Computed values

1. otherwise H-terminated Ge(001)-(2×1), reaction B2H6(g) → BH3* + BH3(g) (dissociative adsorption; one BH3 stays on the Ge atom) at the two atoms of one dimer (bare Ge and bare Si), in-plane supercell area 2.56 nm²: HSE06-D3(BJ)//r²SCAN+rVV10 (remark: r2SCAN+rVV10 missed its lab check on barriers; the products lie above the transition state; the saddle covers only part of the step) ΔE‡ (from the adsorbed state) 0.23 eV, energy of the transition state above the separated reactants -0.13 eV, energetic span of the reaction path, desorption included (largest rise from any state to a later one) 0.65 eV
2. adsorbed layer of AlCl on Al-terminated RuAl(100), slab cell with a surface area of 1.07 nm²: rev-vdW-DF2 (remark: not checked against measurements) E_ads per adsorbate at 9.3 nm⁻² (average, negative = bound) -1.82 eV
3. amorphous Ga2O3, O atom (bonded to 3 Ga; 3.64 Å from the defect) at an O vacancy (charge +2; the missing O was bonded to 3 Ga; nearest metals Ga at 2.6 Å, Ga at 2.8 Å, Ga at 2.8 Å, Ga at 3.0 Å and Ga at 3.2 Å): HSE06 on r²SCAN geometries (remark: such values missed their lab check; a learned potential made the glass) ¹⁷O QCC (C_Q) 4.81 MHz
4. In_2/AlN(101̄0) (clean surface), lowest-energy geometry found, no chemical reaction with the support: rev-vdW-DF2 (remark: the same calculation in r2SCAN+rVV10 missed its lab check; a cluster fell apart in this method) binding energy per atom relative to isolated adatoms (positive = bound) 0.11 eV, adatom detachment energy (one atom, final state an isolated adatom) 0.22 eV, mean adsorption energy per atom relative to free atoms (positive = exothermic) 2.10 eV
5. OH-terminated m-HfO₂(1̄11) (terminal OH: 2.3 nm⁻², bridging OH: 2.3 nm⁻²), surface Hf atom (bonded to 5 O; 1.6 Å below the adsorbate-free surface's top heavy atom) beside the adsorbed product of the step O-H* + (O)2Hf(NEtMe)2* → (O)3Hf(NEtMe)* + HNEtMe (earlier: Hf(NEtMe)4 binds at O-H and loses NEtMe as HNEtMe, then the grafted group loses NEtMe as HNEtMe to another O-H), surface concentration Γ = 0.76 nm⁻²: PBEsol ΔSCF on r²SCAN+rVV10 geometries (remark: its lab check passed, but had no case like this; its calibration, in a metal, may not carry over; the product may have lower forms; less sure for a transition metal in a compound) BE(Hf 4f7/2) relative to E_vac of the surface prior to adsorption (single-line experimental calibration) 21.00 eV
6. α-PbO₂-type TiO₂ co-doped with 2 Y on Ti sites and 2 F on O sites in 8 formula units, lowest arrangement found, stress-free, space group Cc: HSE06 on r²SCAN+rVV10 geometries (remark: not checked against measurements; the α-PbO2-type cell is partly reconstructed; the α-PbO2-type cell's phonons weren't tested) calculated Eg 4.6 eV
7. Ta(NtBu)(NEt2)3 adsorbed on W(110), with half a layer of O in threefold hollows (2×1), molecular adsorption, coverage 0.59 nm⁻²: rev-vdW-DF2 (remark: not checked against measurements) energy of adsorption, negative when adsorption is favorable -1.27 eV
8. the reaction C2H6* → 2 CH3* on Si-terminated MnP-type RhSi(011) (axes b < a < c): rev-vdW-DF2 C–C separation in the transition state of the bond undergoing scission 2.28 angstrom, absolute value of the transition-state imaginary frequency, frozen slab 670 1/cm, total net Bader charge of the adsorbed species in the TS geometry -0.24 e, zero-point energy correction to the forward activation energy -0.13 eV